Computed values

Compound	System	Method	Remark	Reaction energy ΔE_r per molecule inserted into the monolayer (from 2.43 to 3.04 molecules/nm², negative if downhill) [eV]	Reaction energy ΔE_r per molecule inserted into the monolayer (from 3.04 to 4.06 molecules/nm², negative if downhill) [eV]
unmodified GaN (10-10) surface	ordered monolayer of the amine C12H27N (R-NH2 → RNH2*, R = dodecyl)	BEEF-vdW on rev-vdW-DF2 geometries	not checked against measurements; a small difference, which magnifies errors; at one density or more, protons moved, so the layer isn't quite the equation's product	-3.6	-1.5